Computed values

According to DFT-r2SCAN, HfNiAc2O6 (space group P2_1/c) has a density of 9.63 g/cm³, an energy above competing phases of -11 meV/atom, a cohesive energy of 6.76 eV/atom and a states at Fermi level of 0.00 per eV per atom.

According to PBEsol+DMFT at 600 K with a fixed double counting, ScNbFeSi2 (space group C2/m) (double counting: fixed, kelvin: 600) has a magnetic ions' share of the states at the poorer edge of the gap by DMFT, taken as 0 if there is no gap or a wide band sets it of 0.0 %.